[r2SCAN+rVV10] amorphous HfO2 with 6.7 OH/nm², reaction C6H4N3* + H2O → benzotriazole + OH* at a full inhibitor layer of benzotriazole (bound by benzotriazole + OH* → C6H4N3* + H2O; 4.2 per nm²), in-plane cell area 1.19 nm² (remark: one patch of a glass that a learned potential made): product-state length of the newly formed O–Hf bond = 1.98 Å